[PET-OMAD-S+D3(BJ) (machine-learned potential)] W4S3Se5 in P3m1, P3m1 site ordering, fraction of unlike pairs = 15%: energy relative to the P3m1 order with 30% unlike pairs = 2.727 meV/atom
[DFT-LDA] Sn5S7Se3 in P3m1, P3m1 site ordering, fraction of unlike pairs = 10% (remark: doubtful: it includes the strain energy of another functional's geometry): energy relative to the P3m1 order with 30% unlike pairs = -1.294 meV/atom